Simulation summary

Crystal, Space group, Case, Theory, Remark, Valence band maximum below the vacuum level [eV]
Ca5CoO6, C2/m, "(131) surface, ending in Ca5CoO6 over Ca5CoO6, from the bulk band edges", r2SCAN+U, -, 4.2
ordered Cd₀.₈Zn₀.₂S(11-20), "R3m, rhombohedral", "outermost layer Cd₄ZnS₅, subsurface Cd₄ZnS₅, from the bulk band edges", DFT-HSE06, -, 6.5
HgZnTe2, Pmc21, "(010) surface, ending in HgTe over Zn, from the bulk band edges", DFT-HSE06, -, 5.3
ordered Ba₀.₂₅Sr₀.₇₅S(111), "P4/mmm, tetragonal", "outermost layer BaS, subsurface SrS, from the bulk band edges", DFT-HSE06, -, 5.0
ordered ZnTe₀.₅Se₀.₅(10-10), "P3m1, trigonal", "outermost layer ZnSe, subsurface ZnTe, from the bulk band edges", DFT-HSE06, -, 5.6
NiMnF₆(01-12), "R-3, rhombohedral", "outermost layer F, subsurface 2 F, from the bulk band edges", DFT-HSE06, -, 10.2
NaNd₃GeS₇(11-20), "P6₃, hexagonal", "outermost layer Nd, subsurface S, from the bulk band edges", DFT-r2SCAN, 4f levels left out, 4.8
rhombohedral BaBiO3, R-3, "(11-20) surface, ending in O over O and O, from the bulk band edges", DFT-r2SCAN, -, 4.8
Gd₂HfO₅(001), "Cmcm, orthorhombic", "outermost layer Gd, subsurface O, from the bulk band edges", DFT-HSE06, -, 4.8
Nb₂RuPtSn₂(001), "I-42d, tetragonal", "outermost layer Nb₂Sn₂, subsurface RuPt, from the bulk band edges", DFT-r2SCAN, -, 4.7
RhTaO₄(110), "I4₁md, tetragonal", "outermost layer 2 O, subsurface RhTa, from the bulk band edges", DFT-r2SCAN, -, 6.8
MgV4O10, P-1, "(001) surface, ending in half a plane of Mg over O, from the bulk band edges", r2SCAN+U, -, 6.0